Simulation summary

cubic IrAu₃N (Pm3̄m), using the IrCu₃N cell parameters
functional: LDA
density of states within about 0.2 eV of the Fermi level: 0.376 states/eV per atom

hexagonal TiReS₄ (P6̄m2), pressure: 2 GPa
functional: LDA
density of states within about 0.2 eV of the Fermi level: 0.759 states/eV per atom

monoclinic WMoGe₂Si₂ (C2/m), under biaxial strain of +1.5% in the (010) plane
functional: PBEsol
density of states within about 0.2 eV of the Fermi level: 0.180 states/eV per atom
energy relative to the unstrained cell: 8.776 meV/atom
mean in-plane stress, positive in tension: 6.417 GPa

rhombohedral ZrSi₃C₄ (R3m)
functional: GFN1-xTB (tight binding)
density of states within about 0.2 eV of the Fermi level: 0.447 states/eV per atom